formula  case  functional  remark  Q$_{Bader}$ of C (ground state) [e]  Bader charge on C in the core-hole state, including the charge of the hole [e]  screening electrons gained by the adsorbate with the core hole (Bader count, which overstates charge transfer)  CLS_max − CLS_min for C 1s over like atoms (initial state) [eV]
amorphous SiO$_2$ bearing 4.1 OH groups per square nanometer  C atom (in C8H11O2Si; bonded to H and 2 C; one of 5 alike) of the adsorbed product of the step O-H* + SiPh(OMe)3 → O-SiPh(OMe)2* + MeOH, coverage 0.69 per nm²  r2SCAN on r2SCAN+rVV10 geometries  one small patch, and a learned potential made the glass; the surface is metastable, as it has a lower form; the product may have lower forms  -0.02  -1.23  0.06  0.30